Simulation summary

- Cu<sub>2</sub>Pb<sub>3</sub>GeAs<sub>6</sub> [#1]: MACE-MPA-0 (machine-learned potential) transverse speed of sound in a polycrystal 1.401 km/s, elastic Debye temperature 157.5 K
- Ge<sub>4</sub>RuP<sub>4</sub> [#1]: GGA-PBEsol transverse speed of sound in a polycrystal 3.816 km/s, elastic Debye temperature 480.7 K
- Sr<sub>2</sub>AgAuCu<sub>2</sub>Si<sub>4</sub> [#21]: MACE-MPA-0 (machine-learned potential) transverse speed of sound in a polycrystal 2.550 km/s, elastic Debye temperature 316.3 K
- AgAlGeSe<sub>2</sub>S<sub>2</sub> [#5]: GGA-PBEsol transverse speed of sound in a polycrystal 2.149 km/s, elastic Debye temperature 251.1 K
- ZrTaFeAl<sub>3</sub> [#160]: GGA-PBEsol transverse speed of sound in a polycrystal 3.656 km/s, elastic Debye temperature 483.7 K
- NaInSeTe [#24]: GGA-PBEsol transverse speed of sound in a polycrystal 1.149 km/s, elastic Debye temperature 120.0 K
- Cd3SSeTe [C2221, no. 20]: Stillinger-Weber (force field) transverse speed of sound in a polycrystal 2.234 km/s, elastic Debye temperature 241.8 K
- PbSb2O6 [C2/m]: HSEsol transverse speed of sound in a polycrystal 2.647 km/s, elastic Debye temperature 357.6 K
- Al<sub>2</sub>In<sub>2</sub>SnO<sub>8</sub> [#12]: SevenNet-l3i5 (machine-learned potential) transverse speed of sound in a polycrystal 3.331 km/s, elastic Debye temperature 469.5 K
- Zn2SnSeS3 [Cm]: PET-OMat-S (machine-learned potential) transverse speed of sound in a polycrystal 2.298 km/s, elastic Debye temperature 262.2 K
- Al2AsSb [R3m]: GGA-PBEsol transverse speed of sound in a polycrystal 2.868 km/s, elastic Debye temperature 320.6 K
- BeZn5O6 [P31m]: PET-OMat-S (machine-learned potential) transverse speed of sound in a polycrystal 3.148 km/s, elastic Debye temperature 468.2 K
- Ca<sub>2</sub>Y<sub>2</sub>AgAuSe<sub>2</sub>Te<sub>4</sub> [#38]: GGA-PBEsol transverse speed of sound in a polycrystal 1.940 km/s, elastic Debye temperature 217.0 K
- SrCa<sub>3</sub>Bi<sub>6</sub> [#5]: MACE-MPA-0 (machine-learned potential) transverse speed of sound in a polycrystal 1.407 km/s, elastic Debye temperature 144.2 K
- BaGd<sub>2</sub>O<sub>3</sub> [#12]: GGA-PBEsol transverse speed of sound in a polycrystal 2.899 km/s, elastic Debye temperature 381.1 K
- CdAl2Te2Se2 [C2]: GGA-PBEsol transverse speed of sound in a polycrystal 1.954 km/s, elastic Debye temperature 211.9 K